Task: estimate the HSE06 on r2SCAN+rVV10 geometries result for TiO₂:Pb,F (α-PbO₂ structure, 1 Pb_Ti and 2 F_O per cell of 8 f.u.) (stress-free P1 structure, lowest-energy arrangement identified) (remark: not checked against measurements; the α-PbO2-type cell is partly reconstructed; functionals give different forms of the α-PbO2-type cell; the α-PbO2-type cell's phonons weren't tested).
Answer: theoretical bandgap 3.01 eV

Task: estimate the HSE06-D3(BJ)//r2SCAN+rVV10 result for the reaction Al(OiPr)* + 2 F* → Al vacancy + AlF2(OiPr)(g) at a top Al atom (originally bonded to 3 O and 3 F) on fluorinated α-Al₂O₃(0001) with 15.3 F/nm² (in-plane supercell area: 1.37 nm2) (remark: not checked against measurements).
Answer: energy cost of releasing the etch product from the surface into the gas phase 4.89 eV

Q: What does HSE06 at r2SCAN's lattice give for substitutional O (O_Si) in diamond cubic Si (defect charge 0, point group C2v)?
A: The mean bond length d_O–Si from the defect O to its 2 nearest Si atoms (64-atom host supercell, 1×1×1 k-mesh) is 1.692 Å.

Q: What does r2SCAN on r2SCAN+rVV10 geometries give for the reaction Zr-O + H2 → Zr-H + H-O of one molecule with one Zr-O bond in amorphous ZrO2 (at one 2.02 Å bond picked as typical, with the attacked Zr bonded to 7 O, and the leaving O to 3 Zr at angles of 107° and 145° to the bond) (remark: the same calculation in r2SCAN+rVV10 missed its lab check on reaction energies; a learned potential made the glass; other bonds change too; the search is unsure in glasses with a metal; the attacked bond doesn't fully break)?
A: The E(product) − E(empty glass) − E(free molecule) is 1.38 eV.

Q: What does PBE0-D3(BJ) give for the gas-phase reaction MoO(OiPr)4 → MoO(OH)(OiPr)3 + propene (remark: not checked against measurements)?
A: The enthalpy change of the reaction at 298 K is 82.4 kJ/mol and the entropy of reaction at 298 K and 1 bar is 193 J/(mol K).

Task: estimate the harmonic transition-state theory on r2SCAN+rVV10//rev-vdW-DF2 result for decomposition of adsorbed SiF(CH₃)₂ to adsorbed SiFCH₃ and adsorbed CH₃ on the Ir(111) surface (remark: the same calculation in rev-vdW-DF2 missed its lab check on barriers).
Answer: log10(k1/s⁻¹), forward step, T = 200 °C 10.0, log10(k1/s⁻¹), forward step, T = 300 °C 10.4, log10(k1/s⁻¹), forward step, T = 400 °C 10.6 and lg(k_rev/s⁻¹) at 300 °C, site-normalised, unit coverages 5.0

Task: estimate the PBE0-D3(BJ)//ωB97X-D3(BJ) result for gaseous ZnMe2 (name: dimethylzinc).
Answer: vertical ionization potential 9.26 eV

Task: estimate the RPBE//r2SCAN+rVV10 result for the etch step (*Ge)SiCl3 → *GeCl + SiCl2(g) (SiCl2 leaving; once the site has reacted with 2 Cl2) on (100)-oriented Si₀.₅Ge₀.₅ with a 2×1 surface whose dimer atoms each carry one Cl (at the Si that starts bonded to Cl at 2.07, Cl at 2.07, Cl at 2.08, Cl at 2.69 and Ge at 2.55 Å, whose 2.07 Å bond breaks, whose 2.55 Å bond breaks, 1.22 nm² cell) (remark: not checked against measurements; includes the strain of a crowded layer; one random arrangement of the alloy; other bonds change too).
Answer: reaction energy (to the separated products, at the best site found) -0.54 eV

Task: estimate the DD-PBE0 on HSE06 geometries result for As on Si's site next to F on O's site in alpha-quartz SiO2 (space group P3221) (charge +1, spin 1/2, about C1 symmetry, nucleus: O with 2 Si at 1.64 Å, 2.59 Å from the atom with the most spin) (remark: this charge is never the stable one; the sign means little, as η is near 1).
Answer: CQ(¹⁷O) -4.83 MHz

Task: estimate the r2SCAN ΔSCF on r2SCAN+rVV10 geometries result for a surface Zn atom (bonded to 3 O, and to N of the adsorbate; 1.6 Å below the adsorbate-free surface's top heavy atom) beside intact adsorbed In(NMe2)3 on clean amorphous InGaZnO₄ surface (adsorption density 0.86 nm⁻²) (remark: its lab check passed, but had no case like this; one small patch, and a learned potential made the glass; its calibration, in a metal, may not carry over).
Answer: Zn 2p3/2 XPS binding energy referred to the vacuum level of the surface before adsorption and calibrated to a single measured peak 1027.41 eV

Task: estimate the ωB97M-V/SMD//B3LYP-D4 with no outer waters result for aqueous [VO(C3H2O4)(OH)(H2O)2] (distorted octahedral, singlet, ligand bound by 2 carboxyl O; ligand, in any protonation state: malonate).
Answer: IAO-derived charge on the vanadium atom 1.50 e, intrinsic atomic orbital charge on the malonate ligand -1.14 e, IAO charge on the oxo ligand -0.38 e, IAO partial charge of the OH ligand -0.27 e, average net charge per water ligand from IAO population analysis 0.15 e and maximum hydrogen IAO charge 0.446 e

Q: What does r2SCAN + T-matrix and Boltzmann transport give for a Gd substitutional on Si (Gd_Si) in 3C-SiC ([defect] = 1×10²⁰ cm⁻³, q = -1, ignoring scattering from mobile carriers) (remark: this method missed its lab check on dopants that give free carriers)?
A: The lattice thermal conductivity at 300 K with defect scattering from the mass difference only is 188 W/m-K.

Q: What does r2SCAN give for an In atom (with a share of the trapped electrons; neighbours O at 2.07, 2.08 and 2.20 Å; nearest metal Zn at 3.06 Å; 2.7 Å from the defect) at interstitial H (charge -1; as a hydroxyl; nearest metals In at 2.6 Å, In at 2.6 Å, In at 2.6 Å, In at 2.7 Å and In at 3.4 Å) in a-InGaZnO (In:Ga:Zn = 10:1:1) (remark: a learned potential made the glass; it may ionize in a larger cell; metals trap two of the electrons, and in HSE06 such forms are almost never as stable as charge +1)?
A: The ns(defect) − ns(no defect) within the same atom's sphere is 0.15.

Task: estimate the optB88-vdW//rev-vdW-DF2 result for the reaction MoH2Cp2* → MoH2(Cp)* + (Cp)* on Si-terminated hexagonal MoSi2(10-11) (remark: this method puts whole depositions too far uphill).
Answer: reaction energy E_rxn, non-interacting separate adsorbates -1.40 eV

Q: What does CCSD(T)//ωB97X-D3(BJ) give for Cl-atom loss on electron ionization of gaseous SO₂Cl (products: SO₂⁺ + Cl + 2 e⁻) (remark: not checked against measurements)?
A: The thermochemical threshold at 0 K is 12.64 eV.

Q: What does RPBE//r2SCAN+rVV10 give for the etch step *ReCl4 + *Cl → ReCl5(g) (the Re is an adatom, and takes Cl from the terrace) on Cl-covered Re(0001) (3.8 Cl atoms per nm² on the terrace) (in-plane supercell area: 1.05 nm2) (remark: not checked against measurements)?
A: The reaction energy with the products still adsorbed is 0.17 eV.

Q: What does ωB97M-V/SMD//B3LYP-D4 give for aqueous-phase scission by HF of the Ga–N linkage in the [Ga(OH)₃–NH₂]⁻ cluster representing GaN in basic solution (3 additional explicit H₂O, etchant at 1 mol L⁻¹, path starting with binding of the new group at the metal center) (remark: this method missed its lab check; the change with temperature is unreliable; the metal has fewer neighbors than in many solids, so may react far more easily than its film; the metal may hold too few waters; ωB97M-V's barriers on metals are below measured ones)?
A: The ΔG‡ at 80 °C (maximum rise in G from the reactants or any prior minimum) is 16.9 kJ/mol and the log10(k_Eyring/s⁻¹) per bond at 80 °C with 1 mol/L etchant is 10.4.

Q: What does LAK + Landauer transport give for interstitial C at the asymmetric 61.9° grain boundary (1 -5 5)/(-7 -1 1) (Σ17) in bcc Mo (site ranked 20 of 64 from the most stable by a learned potential, 0.71 solute atoms per nm²) (remark: the same calculation in r2SCAN missed its lab check on pure metals' clean boundaries)?
A: The ΔRA relative to the clean boundary is 0.022 fΩ m², the resistance-area product is 1.05 fΩ m², the ⟨R⟩ for electrons impinging from the (1 5̄ 5) grain is 53.6 %, the ⟨R⟩ for electrons impinging from the (7̄ 1̄ 1) grain is 56.3 % and the Landauer conductance per unit area is 0.5247 ×10¹⁵ S/m².

Q: What does r2SCAN+rVV10 give for Y-doped wurtzite Ga₀.₇₅Sc₀.₂₅N with Y on 16.7% of cation sites (zero pressure, one Ga₂₈Sc₁₂Y₈N₄₈ SQS) (remark: not checked against measurements)?
A: The k_t² is 17.0 %.

Q: What does r2SCAN give for Ge on N's site in Ti2N (space group P42/mnm)?
A: The magnetic moment on the Ge atom is 0.0 μ_B, the defect relaxation volume is 19.8 Å3 and the minimum Ge-Ti distance is 2.30 Å.

Q: What does r2SCAN+rVV10 give for a capacitor stack at 0 V (film: wurtzite AlN (0001), both electrodes: Re (0001)) (8 cation planes thick, hcp Re strained to fit the film, abrupt single-domain model, planes counted from the interface that the polarization points away from) (remark: not checked against measurements)?
A: The out-of-plane polar shift between the cation and anion sublattices at cation layer 1 is 0.58 Å, the out-of-plane polar shift between the cation and anion sublattices at cation layer 2 is 0.59 Å, the out-of-plane polar shift between the cation and anion sublattices at cation layer 3 is 0.59 Å, the out-of-plane polar shift between the cation and anion sublattices at cation layer 4 is 0.59 Å, the out-of-plane polar shift between the cation and anion sublattices at cation layer 5 is 0.59 Å and the out-of-plane polar shift between the cation and anion sublattices at cation layer 6 is 0.59 Å.

Task: estimate the r2SCAN on r2SCAN+rVV10 geometries result for an N atom (bonded to O, and to 2 Si and Co of the surface) of intact adsorbed NO on Si-terminated bare CoSi₂(111) surface (outermost trilayer Si-Co-Si) (adsorption density 0.91 nm⁻²).
Answer: ground-state Bader charge of N -1.08 e, Bader charge on N in the core-hole state, including the charge of the hole -0.97 e and ΔN_Bader of the adsorbate (core-hole state minus ground state, overestimates charge transfer) 0.69

Q: What does PBEsol ΔSCF on r2SCAN+rVV10 geometries give for a surface Ru atom (bonded to H, 6 Al and 4 Ru, and to C of the adsorbate; level with the adsorbate-free surface's top heavy atom; one of 2 alike) beside intact adsorbed CoCp2 on pristine RuAl (110) facet (adsorption density 1.00 nm⁻²) (remark: its lab check passed, but had no case like this; partly dissociated, with a bond stretched by over 18%; at best metastable, as a reacted form is lower)?
A: The ΔBE(Ru 3d5/2) vs. the substrate peak is 0.28 eV.

Task: estimate the r2SCAN+rVV10 result for the reaction [C4H9S]* + Hf(NEtMe)4 → NEtMe* + [C4H9S]Hf(NEtMe)3* (Hf(NEtMe)4 = tetrakis(ethylmethylamido)hafnium) at a full inhibitor layer of butanethiol (bound by BuSH → C4H9S* + ½ H2; 6.1 per nm²) on bare Cu(111) (1.48 nm² cell) (remark: not checked against measurements; a product has no bond to the surface, and might desorb; a surface atom is drawn up, over an unknown barrier).
Answer: reaction energy before product desorption, relative to the separated reactants 2.14 eV